{"compound": "gadolinium-doped tetragonal ZrO2 (space group P42/nmc) with Gd on 12.5% of its cation sites and compensating vacancies on 3.12% of its O sites", "system": "epitaxial constraint: polar phase (001), biaxial strain -2%, orientation of lowest energy for this phase, 1 SQS, Zr28Gd4O62", "method": "r2SCAN", "remark": "the same calculation in r2SCAN+rVV10 missed its lab check; the tetragonal cell is distorted, and is tetragonal only on average", "mean static permittivity (at fixed strain)": 32.1, "static permittivity normal to the film (at fixed strain, with its fourfold axis along the film's normal)": 27.4, "lowest principal static permittivity (at fixed strain)": 26.4, "middle principal static permittivity (at fixed strain)": 33.9, "highest principal static permittivity (at fixed strain)": 35.9}
{"compound": "Mg-doped monoclinic HfO2 (P21/c) with Mg on 3.12% of cation sites and charge-compensating vacancies on 1.56% of O sites", "system": "epitaxial constraint: polar phase (111), biaxial strain +2%, orientation of lowest energy for this phase, 1 SQS, Hf31MgO63", "method": "LDA", "remark": "not checked against measurements", "mean static permittivity (at fixed strain)": 18.1, "static permittivity normal to the film (at fixed strain, with its long axis at about 55° to the film's normal, its twofold axis at about 55° to the film's normal and the normal within its obtuse angle)": 19.1, "mean optical permittivity": 5.06, "lowest principal static permittivity (at fixed strain)": 15.3, "middle principal static permittivity (at fixed strain)": 19.2, "highest principal static permittivity (at fixed strain)": 19.9}